Calculated properties

r2SCAN gives W substituting for Al at the Σ5 (310)[001] symmetric tilt grain boundary in L1_2-Al₃Sc (one Al atom replaced by solute per 1.06 nm² of GB, 1.9 Å from the boundary plane) (remark: not checked against measurements) a segregation energy from a substitutional site in bulk Al3Sc (negative if bound) of -0.42 eV.